Calculated properties

Ti dissolved interstitially in a-SiCN:H with 21% H, in the +3 charge state, mean over the most stable site of each cell / r2SCAN (remark: this method missed its lab check; the glass is a bond-switching model; the guest binds to a flaw of the glass in some cells) / distance between Ti and the closest atom: 1.92 angstrom
germanium (Fd-3m), interstitial Ti at the perfect screw dislocation, Burgers vector 1/2⟨110⟩, line along ⟨110⟩, core structure: glide set, reconstructed with a double period, one defect per 16.1 Å of line / r2SCAN / d_NN(Ti) at the dislocation core, q = -1: 2.43 angstrom / Löwdin atomic charge of Ti at the dislocation core (defect charge state -1): 0.80 e / m_Hirshfeld(Ti) at the dislocation core, q = -1: 0.41 μ_B / distance from the dislocation core center to the most stable site, q = -1: 3.5 angstrom / Voronoi excess volume, before segregation, of its most favourable core site at charge -1: 1.8 %
Ti interstitial in a-HfO2, in the +3 charge state, mean over the most stable site of each cell / r2SCAN (remark: this method missed its lab check; a learned potential made the glass) / distance between Ti and the closest atom: 1.87 angstrom